interstitial H in amorphous InGaZnO4, charge -1, as a hydroxyl whose O is bonded to Zn at 2.10 Å, In at 2.12 Å, In at 2.25 Å, with the next O 1.8 Å from H; DFT-r2SCAN (remark: a learned potential made the glass; this method's wavenumbers just missed their lab check); harmonic ν(O-H) 3453 cm-1; bond length d(O-H) 0.975 angstrom; H Bader charge 0.59 e